Calculations on (dimethylamino)trimethylsilane adsorbed on Si(100) (2×1) reconstructed surface with every dimer atom capped by one H (1.18 nm² of surface per supercell) with transition-state theory on ωB97M-V//r2SCAN+rVV10 (remark: not checked against measurements) yield a log10 of the rate constant of molecular desorption in s⁻¹ (150 °C) of 11.9 and a log10 of the rate constant of molecular desorption in s⁻¹ (250 °C) of 12.8.
With RPBE on r2SCAN geometries, we obtain for the intrinsic stacking fault (ISF) on (111) in Ru (Fm-3m) (εzz = −3% (z ∥ plane normal), enthalpy at the corresponding fixed σzz) (remark: not checked against measurements) a fault energy of -754 mJ/m².
Calculations on a substitutional Al_Zr defect in an o-Hf₀.₅Zr₀.₅O₂ stack with TiN(111) contacts on both sides and 5.6×10¹⁴ cm⁻² of additional O (6.3×10¹³ defects/cm² in orthorhombic Hf₀.₅Zr₀.₅O₂, on a site with 6 O neighbors, 3.1 Å from the electrode's surface plane at interface 2) with HSE06 hybrid DFT (remark: one site in one model; run without spin; only its sign was checked against measurements) yield a shift of the electron barrier (positive if the effective work function rises) of 0.13 eV.
With r2SCAN+rVV10 on rescaled rev-vdW-DF2 geometries, we obtain for a single Ta-for-Si substitution in the terminating Co/Si plane of CoSi(100) (remark: the same calculation in rev-vdW-DF2 missed its lab check on pure metals; the slab may have a lower magnetic state) a segregation energy (from the like site 4.4 Å deep, negative if this site is favored) of -0.28 eV.